First-principles data

La₄Ba₃Se₉ (#146) | r²SCAN+D3(BJ)-ATM | mean electronic dielectric constant ε∞ 5.306 | n∞ (orientational average) 2.304 | optical birefringence (extraordinary minus ordinary) 0.084
B₆AsP₃Sb₂ (#1) | PBEsol (remark: doubtful) | mean electronic dielectric constant ε∞ 10.52 | n∞ (orientational average) 3.244
In₄TeS₃ (#6) | PBEsol (remark: doubtful) | mean electronic dielectric constant ε∞ 12.87 | n∞ (orientational average) 3.587
NbTlNa₂O₄ (#121) | r2SCAN | mean electronic dielectric constant ε∞ 3.628 | n∞ (orientational average) 1.905 | optical birefringence (extraordinary minus ordinary) -0.016
wurtzite GaP, +1.5% biaxial strain in the (11-20) plane | r²SCAN+D3(BJ)-ATM | mean electronic dielectric constant ε∞ 9.328 | n∞ (orientational average) 3.054; vs measured: unstrained GaP (F-43m): refractive index 3.31 (typical value); unstrained GaP (zincblende, F-43m): electronic permittivity 9.04
PbSbO2I (Cmcm) | r2SCAN | mean electronic dielectric constant ε∞ 6.197 | n∞ (orientational average) 2.489
In₄BrCl₃ (#8) | PBEsol (remark: doubtful) | mean electronic dielectric constant ε∞ 7.744 | n∞ (orientational average) 2.783
BaHBr2 (P2/m) | r2SCAN | mean electronic dielectric constant ε∞ 3.140 | n∞ (orientational average) 1.772